Simulation summary

crystal	space group	system	method	Eb for As_Si^• + H_i^• → (As_Si-H_i)^•• (positive means attraction) [eV]	Eb for As_Si^• + H_i′ → (As_Si-H_i)^× (positive means attraction) [eV]
4H-SiC	P63mc	As on Si's site next to interstitial H	r2SCAN	-0.35	0.42